Calculated properties

| formula | space group | system | functional | remark | formation energy [eV] |
|---|---|---|---|---|---|
| GaSe | - | neutral Ga monovacancy in a sheet, Se-rich case, periodic cell with 36 atoms | PBEsol | - | 1.03 |
| BiSb3S2Te4 | No. 8 | neutral S on the Te site (site 3 of 4), 30-atom supercell, elemental reference states | PBE+D3 | doubtful: it includes the strain energy of another functional's geometry | -0.27 |
| tetragonal CsAuCl3 perovskite | - | neutral interstitial Cu, 30-atom supercell, elemental reference states | r2SCAN | doubtful: it includes the strain energy of another functional's geometry | 0.73 |
| BaTaO3 | Pm-3m | neutral Ta vacancy, 35-atom cell, from the pure elements | PET-OMat-S (machine-learned potential) | - | -0.56 |
| AlBNP | No. 156 | neutral interstitial H, 36-atom supercell, elemental reference states | PET-OMat-S+D3(BJ) (machine-learned potential) | - | -0.83 |
| BiSb3SeTe5 | Cm | neutral Te vacancy (site 1 of 5), 30-atom cell, from the pure elements | SevenNet-l3i5 (machine-learned potential) | doubtful: it includes the strain energy of another functional's geometry | 0.86 |
| InGaN2 | No. 156 | neutral In monovacancy (site 1 of 3), 36-atom supercell, elemental reference states | PBEsol | - | 6.24 |
| TiNiSi2 | No. 123 | neutral Si on the Ni site, 32-atom supercell, elemental reference states | PBE | doubtful: it includes the strain energy of another functional's geometry | 1.32 |
| Ga2AlP3 | P3m1 | neutral Ga vacancy (site 3 of 4), 48-atom cell, from the pure elements | MS2 | doubtful: it includes the strain energy of another functional's geometry | 4.40 |
| CsCl-type RuAl | - | neutral interstitial H, Ru-rich case, periodic cell with 32 atoms | PBEsol | - | 0.20 |
| Al4SbPAs2 | No. 6 | neutral Al monovacancy (next to 3 As and 1 Sb), 32-atom supercell, elemental reference states | PBE+D3(BJ) | doubtful: it includes the strain energy of another functional's geometry | 2.76 |
| CdZnW2O8 | No. 3 | neutral W monovacancy (4-fold site), 24-atom supercell, elemental reference states | PBEsol | - | 11.66 |
| TiSnSe4 | No. 156 | neutral Sn monovacancy, 24-atom supercell, elemental reference states | SevenNet-0+D3(BJ) (machine-learned potential) | - | 2.36 |
| HfTiN | No. 65 | neutral N self-interstitial, 24-atom supercell, elemental reference states | PET-MAD-S 1.6 (machine-learned potential) | - | -3.15 |
| ilmenite CdSnO3 | R-3 | neutral O interstitial, 40-atom cell, from the pure elements | PBE | doubtful: it includes the strain energy of another functional's geometry | 2.32 |
| Ge2Sc2Te5 | No. 164 | neutral Ge monovacancy, 36-atom supercell, elemental reference states | vdW-DF-C09 | doubtful: it includes the strain energy of another functional's geometry | 0.63 |
| CdZnS2 | R3m | neutral Zn-on-S antisite (next to 3 Cd and 1 Zn), 28-atom cell, from the pure elements | PET-MAD-S 1.6 (machine-learned potential) | - | 3.93 |
| rutile GeO2 | - | neutral Ge monovacancy, O-rich case, periodic cell with 24 atoms | r2SCAN | doubtful | 6.70 |
| InGaNAs | No. 160 | neutral Ga on the As site, 28-atom supercell, elemental reference states | PBEsol | - | 1.52 |
| Zn2SnGeO6 | No. 146 | neutral Zn on the Ge site, 40-atom supercell, elemental reference states | MACE-MPA-0+D3(BJ) (machine-learned potential) | - | 3.10 |
| Ga7As3Sb4 | No. 1 | neutral As on the Ga site (site 1 of 7), 28-atom supercell, elemental reference states | r2SCAN | - | 1.82 |
| ZrSiC2 | No. 160 | neutral interstitial O, 64-atom supercell, elemental reference states | SevenNet-l3i5 (machine-learned potential) | - | -2.42 |
| ilmenite-type ZnTiO3 | R-3 | neutral O interstitial, 40-atom cell, from the pure elements | revTPSS | doubtful: it includes the strain energy of another functional's geometry | 1.88 |
| CaZrTa2O8 | No. 5 | neutral O monovacancy (site 2 of 4), 24-atom supercell, elemental reference states | PBEsol | doubtful | 5.90 |
| Ba3HfTi2O9 | No. 25 | neutral O monovacancy (site 3 of 6), 30-atom supercell, elemental reference states | MACE-MPA-0+D3(BJ) (machine-learned potential) | - | 5.36 |
| Hf3ZrO8 | Pmm2 | neutral H interstitial, 24-atom cell, from the pure elements | PBEsol | - | 2.72 |
| L11 PtCu | R-3m | neutral Cu vacancy, 32-atom cell, Cu-rich | PBE | doubtful: it includes the strain energy of another functional's geometry | 1.22 |
| TaMoN2 | No. 164 | neutral N self-interstitial, 36-atom supercell, elemental reference states | LDA | - | 2.77 |
| W2Mo3N5 | No. 187 | neutral W on the Mo site (site 1 of 2), 40-atom supercell, elemental reference states | PBEsol | - | 0.39 |
| BN | - | neutral N monovacancy in a sheet, N-rich case, periodic cell with 32 atoms | PBE | - | 7.75 |
| Mo4S2Se3Te3 | P3m1 | neutral S vacancy (site 2 of 2), 36-atom cell, from the pure elements | LDA | doubtful: it includes the strain energy of another functional's geometry | 3.81 |
| ScNi2Si2 | No. 139 | neutral Si on the Ni site, 25-atom supercell, elemental reference states | LDA | doubtful: it includes the strain energy of another functional's geometry | 0.94 |